amorphous Si61Al15Mg13B11 oxynitride with 60% N by r2SCAN (remark: a learned potential made the glass) → static relative permittivity 7.68
La0.55Hf0.45O1.725 glass by r2SCAN (remark: a learned potential made the glass) → static relative permittivity 22.5
amorphous Si78H22 at 2.319 g/cm³ by r2SCAN (remark: a learned potential made the glass) → static relative permittivity 14.0
amorphous Si51Y19Mg18Ba12 oxynitride with 18% N by r2SCAN+rVV10 (remark: a learned potential made the glass) → mass density 3.759 g/cm3, Young's modulus 99.2 GPa, average cation coordination 5.13, average bond length d_avg 2.123 Å, energy of formation -2.86 eV/atom
Ge34Se39Te27 glass by r2SCAN with HSE06's shift (remark: a learned potential made the glass; this method failed a lab check: Tauc gap, between like materials) → calculated Tauc gap 0.891 eV
Al0.7B0.25Zr0.05OxNy glass (N/(N+O) = 0.23) by r2SCAN with HSE06's shift (remark: a learned potential made the glass) → calculated Tauc gap 4.99 eV, refractive index at 633 nm 1.762
Si0.7N0.22C0.08 glass (ρ = 2.566 g/cm³) by r2SCAN+rVV10 (remark: a learned potential made the glass) → Young's modulus 154 GPa, average bond length d_avg 2.080 Å, energy of formation -0.157 eV/atom, pressure -1.3 GPa
Hf0.35Zr0.29Al0.2Ta0.16O1.98 glass by r2SCAN with HSE06's shift (remark: a learned potential made the glass) → calculated Tauc gap 5.12 eV, refractive index at 633 nm 2.061
Si0.52Al0.48O1.76 glass by r2SCAN (remark: a learned potential made the glass) → ΔEf -2.988 eV/atom
Hf0.8Ta0.15La0.05O2.05 glass by r2SCAN+rVV10 (remark: a learned potential made the glass) → mass density 9.088 g/cm3, Young's modulus 127 GPa, average cation coordination 6.37, average bond length d_avg 2.106 Å, energy of formation -3.63 eV/atom
amorphous Ta17.6Zn12Hf4.8O65.6 by r2SCAN with HSE06's shift (remark: a learned potential made the glass) → calculated Tauc gap 4.67 eV, refractive index at 633 nm 2.085
Ge15Sb14Se12.9Si15Te43.1 glass by HSE06 (remark: a learned potential made the glass) → calculated band gap excluding tail states 1.56 eV